HZO (HfZrO4) (space group Pc), point defect N_i, polar orthorhombic phase, Hf and Zr in alternate (001) planes, charge -2, spin 1/2, about C1 symmetry, nucleus: Zr with 7 O at 2.08 to 2.49 Å and 1 N at 2.27 Å, 2.27 Å from the atom with the most spin | HSE06 (remark: this charge is never the stable one; the isotropic part lacks core polarization) | axial hyperfine parameter b of ⁹¹Zr (defined by A∥ = a + 2b) -1.83 MHz
monoclinic zirconium dioxide, (N_O–v_O) defect complex, charge 0, spin 1/2, on the O site with 4 Zr at a mean 2.21 Å and the O site with 3 Zr at a mean 2.09 Å, about C1 symmetry, nucleus: Zr with 5 O at 2.09 to 2.18 Å and 1 N at 2.12 Å, 4.14 Å from the atom with the most spin | PBEsol on HSE06 geometries (remark: hardly checked against measurements for such a metal; the orbital term is left out, and may be large; the isotropic part lacks core polarization) | axial hyperfine parameter b of ⁹¹Zr (defined by A∥ = a + 2b) -7.50 MHz